* chalcopyrite silver aluminium diselenide, -0.5% strain applied along the [001] axis: WC energy relative to the unstrained structure 0.056 meV atom⁻¹, uniaxial stress (+ tensile, − compressive) -0.146 GPa
* Ga3AlPAs3 (space group Pmm2), +3% uniaxial strain along [100]: r2SCAN energy relative to the unstrained structure 7.250 meV atom⁻¹, uniaxial stress (+ tensile, − compressive) 3.495 GPa
* CuAgGeS3 (space group Cm), (001) in-plane biaxial strain of -1.5%: SevenNet-l3i5 (machine-learned potential) energy relative to the unstrained structure 2.002 meV atom⁻¹, mean in-plane stress (negative in compression) -1.040 GPa
* Al2PAs (space group R3m), -2.4% biaxial strain in the (10-10) plane: PBEsol energy relative to the unstrained structure 12.55 meV atom⁻¹, mean in-plane stress (negative in compression) -3.887 GPa
* MgTi2TaO6 (space group R3), -1.6% biaxial strain in the (0001) plane: PBEsol energy relative to the unstrained structure 5.410 meV atom⁻¹, mean in-plane stress (negative in compression) -5.043 GPa
* scheelite-type NaO4I, +1% equibiaxial strain in (001), other strain components zero: LDA energy relative to the unstrained structure 0.904 meV atom⁻¹, mean in-plane stress (negative in compression) 1.069 GPa
* Al7P4Sb3 (space group R3), (11-20) in-plane biaxial strain of -2%: PET-OMat-S (machine-learned potential) energy relative to the unstrained structure 8.301 meV atom⁻¹, mean in-plane stress (negative in compression) -2.771 GPa
* TaMoNiAl (space group F-43m), +1.5% strain applied along the [001] axis: EAM (force field) energy relative to the unstrained structure 0.385 meV atom⁻¹, uniaxial stress (+ tensile, − compressive) 0.529 GPa
* RhPtNiGa (space group F-43m), +2.25% biaxial strain in the (110) plane: PET-OMat-S (machine-learned potential) energy relative to the unstrained structure 11.95 meV atom⁻¹, mean in-plane stress (negative in compression) 5.871 GPa
* GdCo2Ge2 (space group I4/mmm), +1.5% shear strain between [001] and [100]: MACE-MPA-0 (machine-learned potential) energy relative to the unstrained structure 0.909 meV atom⁻¹, stress in shear 1.201 GPa
* Ge2Sn4Se5Te (space group P3m1), under +4.5% shear between [1-100] and [11-20]: PET-OMat-S (machine-learned potential) energy relative to the unstrained structure 4.081 meV atom⁻¹, stress in shear 1.049 GPa
* Cd4HgO5 (space group C2/m), +1.2% biaxial strain in the (001) plane: SevenNet-0 (machine-learned potential) energy relative to the unstrained structure 1.714 meV atom⁻¹, mean in-plane stress (negative in compression) 1.569 GPa
* aluminium tetraoxycarbide (space group Cmc21), +0.5% strain applied along the [001] axis: r2SCAN+D4 energy relative to the unstrained structure 0.133 meV atom⁻¹, uniaxial stress (+ tensile, − compressive) 0.861 GPa
* ordered W0.75Mo0.25O3 (space group Pmm2), +1% equibiaxial strain in (010), other strain components zero: PBEsol energy relative to the unstrained structure 2.603 meV atom⁻¹, mean in-plane stress (negative in compression) 3.356 GPa
* AgGaP2Se6 (space group P-31c), +1% equibiaxial strain in (0001), other strain components zero: rev-vdW-DF2 energy relative to the unstrained structure 1.605 meV atom⁻¹, mean in-plane stress (negative in compression) 1.155 GPa
* MoCo4Pt (space group F-43m), (001) in-plane biaxial strain of +3%: MACE-MPA-0 (machine-learned potential) energy relative to the unstrained structure 21.60 meV atom⁻¹, mean in-plane stress (negative in compression) 9.053 GPa
* TiMo2TaSi4 (space group Pmm2), (100) in-plane biaxial strain of +1.2%: SevenNet-0 (machine-learned potential) energy relative to the unstrained structure 2.873 meV atom⁻¹, mean in-plane stress (negative in compression) 2.621 GPa
* In2Al5As4Sb3 (space group R3m), +0.75% uniaxial strain along [0001]: SOGGA energy relative to the unstrained structure 0.444 meV atom⁻¹, uniaxial stress (+ tensile, − compressive) 0.726 GPa
* Ga7AlSe5S3 (space group P3m1), (0001) in-plane biaxial strain of +2.25%: r2SCAN+D3(BJ) energy relative to the unstrained structure 9.050 meV atom⁻¹, mean in-plane stress (negative in compression) 2.763 GPa
* Mo (space group Im-3m), +2.4% uniaxial strain along [001], other dimensions held: r2SCAN (remark: doubtful) energy relative to the unstrained structure 13.27 meV atom⁻¹
* Hf2NiCu3AlGa (space group P3m1), (0001) in-plane biaxial strain of +0.75%: PET-OMat-S (machine-learned potential) energy relative to the unstrained structure 1.345 meV atom⁻¹, mean in-plane stress (negative in compression) 1.909 GPa
* vanadium digermanide (space group P6222), (11-20) in-plane biaxial strain of +2.4%: MACE-MPA-0 (machine-learned potential) energy relative to the unstrained structure 16.91 meV atom⁻¹, mean in-plane stress (negative in compression) 7.143 GPa
* ordered Ga0.625Al0.375As (space group R3m), -0.5% strain applied along the [11-20] axis: PET-MAD-S 1.6 (machine-learned potential) energy relative to the unstrained structure 0.194 meV atom⁻¹, uniaxial stress (+ tensile, − compressive) -0.540 GPa
* In5GaP4Sb2 (space group Pmm2), (010) in-plane biaxial strain of -0.8%: BEEF-vdW energy relative to the unstrained structure 1.192 meV atom⁻¹, mean in-plane stress (negative in compression) -0.815 GPa